Simulation summary

PBEsol on HSE06 geometries run on 2H-aluminum nitride, W_Al center, charge 0, spin 3/2, about Cs symmetry, nucleus: Al with 4 N at 1.88 to 1.90 Å, 3.2 Å from the atom with the most spin (remark: the ground state is unsure) finished: quadrupole coupling eQVzz/h of ²⁷Al = -0.93 MHz, net spin on the atom (in its Voronoi cell) = 0.014 electrons